Within r²SCAN, a Ge_Rh^{0} center in SrRhIrGe2 (I-4m2) (25-site supercell) is found to have a mean outward shift of the defect site's first shell of neighbours of 0.065 Å and a largest shift of a host atom of 0.084 Å.
LaFe2Si(11-20) surface (R-3m) (4.0-Å-thick slab) was studied in PET-OMat-S (machine-learned potential), where its surface energy equals 1.5 J/m².
Within PET-MAD-S 1.6 (machine-learned potential), a Cd_Bi center in Ca5Bi3 (P6_3/mcm) (on 1 of 12 sublattice sites) is found to have a substitution energy of 2.2 eV.
Within GGA-PBEsol, Hf5VAg4 (Cmmm) (remark: doubtful: the cell and its end members may not have kept one structure) is found to have an energy of mixing from V3Ag2 and Hf3Ag2 in the I4/mmm structure of 22.43 meV/atom.
Within rigid-ion Morse (force field), the (11-20) surface of magnesium monoxide (MgO) (P6_3mc) (4.9-Å-thick slab) is found to have a surface energy of 1.2 J/m². Experiment gives MgO (Fm-3m) a surface energy of 1.2 J/m² (single crystal, solid-vapour).
Within r²SCAN, RhAg2Zn3 (P4/mmm) is found to have a density of states within about 0.4 eV of the Fermi level of 0.245 states/eV per atom, a shear modulus (Hill average) of 45.47 GPa, a Young's modulus (Hill average) of 121.2 GPa, an elastic constant C11 of 171.1 GPa, an elastic constant C12 of 100.9 GPa and an elastic constant C13 of 104.4 GPa.
NiRh3Al8 (Pm-3m) was studied in r²SCAN, where its calculated band gap equals 0.0 eV.
Within GGA-PBEsol, P substituting for N in PdCu3N (Pm-3m) (1 in 7) is found to have a substitution energy of 0.0 eV.